Simulation summary

We ran r²SCAN on Mn-for-Si substitution at the (113) twin interface in TiSi$_2$ with the C54 structure (substituting on the most open Si site, one solute atom per 0.72 nm², with a the shortest axis and c the longest) (remark: not checked against measurements) and found that its impurity segregation energy with respect to a substitutional lattice site in bulk TiSi$_2$ (negative if bound) is -1.47 eV.

When the Ti→Mn substitution at the coincident-site-lattice interface of C54 TiSi$_2$(001) and cubic 3C-SiC(111) (Si-terminated) (1 solute atom/0.59 nm², supercell matching 3:7 surface cells, rotation θ = 10.7°, ε(SiC) = 1.6%, 1%, with a < b < c) is calculated with RPBE (remark: not checked against measurements; an idealized interface, with no sites tried inside the SiC), the minimum segregation energy over all sites, relative to a substitutional site in bulk TiSi$_2$ (negative if bound) is -0.65 eV.

We ran r²SCAN on Mn substituting for Si at the coincidence interface of C54 TiSi2(001) with Ru(0001) (substituting on the most open Si site, one solute atom per 0.79 nm², matched at 1:3 surface cells, rotated by 29.9°, Ru strained by 2% and 1.4%, with a the shortest axis and c the longest) (remark: not checked against measurements; an idealized interface, with no sites tried inside the Ru) and found that its impurity segregation energy with respect to a substitutional lattice site in bulk TiSi$_2$ (negative if bound) is -0.21 eV.

We ran RPBE on Mn-for-Ti substitutional defect at the coincidence heterointerface between C54 TiSi$_2$(001) and bcc Ta(110) (1.18 nm²/solute atom, surface cells 6:15, twist θ = 10.7°, ε(Ta) = 1.6% and 0.2%, a < b < c) (remark: not checked against measurements; an idealized interface, with no sites tried inside the Ta) and found that its minimum segregation energy over all sites, relative to a substitutional site in bulk TiSi$_2$ (negative if bound) is -0.70 eV.

We ran PBEsol on S replacing Si at the N-terminated wurtzite AlN(000-1)/C54 TiSi$_2$(001) coincidence interface (1 solute atom/0.79 nm², supercell matching 4:9 surface cells, rotation θ = 0.1°, ε(AlN) = 2.5%, 1.9%, with a < b < c) (remark: not checked against measurements; an idealized interface, with no sites tried inside the AlN) and found that its minimum segregation energy over all sites, relative to a substitutional site in bulk TiSi$_2$ (negative if bound) is -0.58 eV.